Calculated properties

V2SnC MAX phase (space group P63/mmc)
functional: r2SCAN+DMFT at 600 K with a fixed double counting, paramagnetic
paramagnet's gap by DMFT: 0.0 eV
mass enhancement by DMFT: 1.20
largest instantaneous local moment along one axis by DMFT: 1.79 μB
paramagnet's largest lasting local moment along one axis by DMFT: 0.20 μB

FeTiO3 (ferrous titanate) (space group Cc)
functional: r2SCAN+U
density: 4.79 g/cm³
energy above competing phases: 25 meV/atom
measured: FeTiO3 (ilmenite, R-3): density 4.7 g/cm³ (from specific gravity)